{"compound": "Nb3Ga2", "space_group": "#127", "system": "Sc_Nb center (4-fold site), site fraction 1/18", "method": "r2SCAN", "average DOS within approximately ±0.4 eV of the Fermi level [states/eV per atom]": 0.462}
{"compound": "ZrNi4Sn", "space_group": "#216", "system": "Sb_Sn center, site fraction 1/4", "method": "r2SCAN", "substitution energy E_sub [eV]": 0.06}
{"compound": "Ge3Si2C", "space_group": "#156", "system": "C_Si^{×} center (site 1 of 2), 24 atoms/cell", "method": "r2SCAN", "average outward movement of the atoms coordinating the defect site [Å]": -0.265, "displacement d_max of the most displaced host atom [Å]": 0.281}
{"compound": "InSbSeTe2", "space_group": "#160", "system": "two-dimensional structure, 1-layer-thick film", "method": "LDA", "cleavage energy [J m-2]": 0.27}